| compound | system | theory | remark | energy of the transition state relative to the gas-phase reactant [eV] |
|---|---|---|---|---|
| MoOCl₄* → MoOCl₃* + Cl* on Mo(110) precovered with 5.3 O/nm² | 1.12 nm² cell | rev-vdW-DF2 | this method missed its lab check on clean surfaces' barriers; the layer rearranges into a higher form than its reference, and a lower one may exist | -4.95 |